{"formula": "CaPdO₃", "sg": "#11", "xc": "r²SCAN", "ρ [g/cc]": 5.72, "energy relative to the most stable decomposition products [meV/atom]": -11, "cohesive energy Ec [eV atom⁻¹]": 4.62}